Computed values

r2SCAN+rVV10 run on C14H12N2Se4 [P-1, triclinic], P = 2 GPa finished: calculated band gap = 0.54 eV
DD-r2SCANH run on C3H6N6O5 [P21/c, monoclinic] finished: calculated band gap = 4.93 eV
r2SCAN+rVV10 run on C12F8N4O2 [C2/m, monoclinic] finished: calculated band gap = 1.34 eV
rev-vdW-DF2 run on Ni2SSe2 [R-3m, rhombohedral] finished: calculated band gap = 0.00 eV